DFT results

## (-111) facet of monoclinic HfO2 hydroxylated to 2.3 terminal and 2.3 bridging OH sites per nm², gain peak (mostly the antisymmetric deformation of CH3 bonded to C) in the infrared difference spectrum (after less before, reacting groups only, field normal to the surface, 20 cm-1 line width) of the step OH* + EtSH → SEt* + H2O, slab model with a cell area of 1.3 nm²
r2SCAN+rVV10 results
remark: not checked against measurements; the product may have lower forms
IR band strength gained per cell, quoted for a single line with the same peak height: 5.7 km/mol

## CH3Cl* -> CH3* + Cl* on δ-Ni2Si(100) with Ni termination, in the b < a < c setting
rev-vdW-DF2 results
TS C···Cl distance (bond cleavage): 2.33 Å
abs(ν_imag) at the TS, rigid slab: 425 cm⁻¹
q_Bader(ads) at the TS: -0.24 e
E_ZPE(TS) − E_ZPE(IS): -0.09 eV

## α-quartz silicon(IV) oxide (P3_221), Zn_Si, M_tot = 2 μ_B at q = +2, M_tot = 1 μ_B at q = +1
DD-r2SCAN results
remark: it has rearranged away from the named sites; the same atoms are lower as another defect; the spin is unsure
mass-weighted displacement ΔQ between charge states +2 and +1: 4.89 amu^½ Å
maximum atomic displacement between charge states +2 and +1: 0.43 Å

## gas-phase DEA channel HfCl(OH)3 + e⁻ → HfCl(OH)2 + OH⁻
r2SCAN-D4//ωB97X-D3(BJ) results
remark: not checked against measurements
thermochemical threshold at 0 K: 3.95 eV

## dissociation of InF2Br into InFBr and F in the gas phase
CCSD(T)//ωB97X-D3(BJ) results
remark: not checked against measurements
energy required to break the bond at T = 0 K: 4.49 eV

## gaseous AlCl3(PMe3)⁺, doublet, cation of: trichloro(trimethylphosphine)aluminium
ωB97X-D3(BJ) results
charge on the Al atom from Hirshfeld population analysis (HPA): 0.47 e
Hirshfeld partial charge on each chlorine atom: -0.13 e
Hirshfeld charge on the trimethylphosphine ligand: 0.93 e
Hirshfeld spin on Al: 0.07
unpaired spin population on each chlorine from Hirshfeld analysis: 0.06
net spin population on the trimethylphosphane ligand from Hirshfeld partitioning: 0.76

## the gas-phase reaction MoO2Br2 + Si(OOH)(OSiH3)3 → MoO2(OOSi(OSiH3)3)Br + HBr, second reactant: a molecular model of a hydroperoxide; surface modeled: silica
ωB97M-V//ωB97X-D3(BJ) results
remark: not checked against measurements; the new group bends back onto the metal, which a surface may not allow
enthalpy change of the reaction at 298 K: -7.2 kJ mol⁻¹
molar Gibbs energy change on reaction at 100 °C and a pressure of 1 bar: 17.6 kJ mol⁻¹
molar Gibbs energy change on reaction at 200 °C and a pressure of 1 bar: 24.1 kJ mol⁻¹
molar Gibbs energy change on reaction at 300 °C and a pressure of 1 bar: 30.3 kJ mol⁻¹
molar Gibbs energy change on reaction at 400 °C and a pressure of 1 bar: 36.4 kJ mol⁻¹

## the gas-phase dissociative electron attachment e⁻ + NF2Cl → NF2⁻ + Cl
r2SCAN-D4//ωB97X-D3(BJ) results
remark: not checked against measurements
thermochemical threshold at 0 K: 0.63 eV

## amorphous InGaZnO4 of low density (5.24 g/cm³), O atom (bonded to 2 In and 2 Zn; 3.78 Å from the defect) at interstitial H (charge +1; as a hydroxyl; nearest metals Ga at 2.4 Å, In at 2.6 Å, Zn at 3.2 Å, Zn at 3.4 Å and Ga at 3.8 Å)
HSE06 on r2SCAN geometries results
remark: such values missed their lab check; a learned potential made the glass; the structure isn't a minimum in HSE06
oxygen-17 quadrupolar coupling C_Q: 2.25 MHz

## a-InGaZnO (In:Ga:Zn = 5:1:3), O atom (bonded to 3 In and 1 Zn; to 3 In without the defect; 3.58 Å from the defect) at interstitial H (charge -1; as H on metal; nearest metals Zn at 1.7 Å, In at 1.9 Å, In at 2.9 Å, Zn at 3.1 Å and In at 3.5 Å)
r2SCAN results
remark: not checked against measurements; a learned potential made the glass; usually not the lowest form at this charge; includes a lasting rearrangement of the glass; without the cell's charged background, about 0.2 eV higher per unit of positive charge; with the core hole its sign may differ
initial-state ΔBE(O 1s) vs. the O mean in the defect-free film: -0.11 eV
initial-state ΔBE(O 1s) vs. the same atom without the defect: 0.14 eV

## rhombohedral dibismuth tritelluride, Al_i
DD-RSH-CAM + a hydrogenic model with r2SCAN's band mass results
remark: a lower state may be missing; spin-orbit coupling matters here, and is left out; this method missed its lab check
trap level Et − Ev (1+/0): 0.70 eV
trap depth Ec − Et (1+/0): 0.00 eV

## initially bare Al(110), after adsorbing 8.9 H per nm², 0.90 nm² cell
r2SCAN+rVV10 results
remark: a rebuilt layer, which a real surface needn't reach
back-bond scission count per cell: 6